First-principles data

Q: What does r2SCAN+rVV10 give for the band of the rock of CH3 bonded to Si (mixed with the antisymmetric Si-C stretch of CH3 bonded to Si; the 2nd highest in wavenumber of 3 such; 2 modes per cell) at the reacting site after the step SiMe3(NMe2) → SiMe3* + NMe2* on clean Cu(111) (0.9 nm² cell) (remark: the product may have lower forms)?
A: The participation of the named motion in the band is 70 %.